DFT results

crystal, system, theory, Ti(3d) character of the hole left by vertical ionisation [%], Ti(4s) character of the hole left by vertical ionisation [%], vacated-MO fraction outside the free atoms' occupied AO shells (vertical ionization) [%], rms radius of the hole orbital for vertical ionization [Å]
gaseous TiMeCl2, name: dichloro(methyl)titanium, ωB97M-V//ωB97X-D3(BJ), 76, 12, 6, 1.2
gaseous Ti(SH)3, name: tris(sulfanyl)titanium, ωB97M-V//ωB97X-D3(BJ), 81, 9, 5, 1.2